[PBE+D3(BJ)] SnCdO2 in P4mm: electron effective mass m* = 0.36 m_e
[PBE] monoclinic barium calcium silicide BaCaSi4 in P2/m: D(E) averaged from about 0.2 eV below to about 0.2 eV above EF = 0.195 states/eV per atom
[PBEsol] ZrTiCu2 in Amm2, +1.6% biaxial strain in the (100) plane: lattice parameter a = 3.968 Å, length of lattice vector b = 3.071 Å, lattice parameter c = 10.37 Å, theoretical density = 6.995 g cm⁻³, mean nearest-neighbour distance = 2.559 Å, distance from zirconium to the closest atom in its first coordination shell = 2.699 Å
[PBEsol] monoclinic magnesium zinc oxide Mg3Zn5O8 in Pm: ΔHf = -1.95 eV per atom